BaCa2Y6O12 (P-6, no. 174) by r2SCAN => density of states effective mass for electrons 1.3 m_0, 300 K effective density of conduction-band states NC 3.9e+19 cm^-3, CB1–CB2 separation 1.02 eV, effective mass of holes 6.0 m_0, valence band DOS mass 10 m_0, effective valence band density of states (300 K) 8.5e+20 cm^-3
BaMgSe2 (Cmcm, no. 63) by r2SCAN+rVV10 => density of states effective mass for electrons 0.48 m_0, 300 K effective density of conduction-band states NC 8.3e+18 cm^-3, CB1–CB2 separation 0.88 eV, effective mass of holes 0.76 m_0, valence band DOS mass 1.4 m_0, effective valence band density of states (300 K) 3.9e+19 cm^-3
CsLuGeSe3 (P21/m, no. 11) by r2SCAN+rVV10 => density of states effective mass for electrons 1.6 m_0, 300 K effective density of conduction-band states NC 5e+19 cm^-3, CB1–CB2 separation 0.86 eV, effective mass of holes 0.91 m_0, valence band DOS mass 2.4 m_0, effective valence band density of states (300 K) 9.3e+19 cm^-3
Cs2TiCl6 (Fm-3m, no. 225) by r2SCAN+rVV10 => density of states effective mass for electrons 8.3 m_0, 300 K effective density of conduction-band states NC 6e+20 cm^-3, CB1–CB2 separation 0.00 eV, effective mass of holes 2.5 m_0, valence band DOS mass 8.9 m_0, effective valence band density of states (300 K) 6.7e+20 cm^-3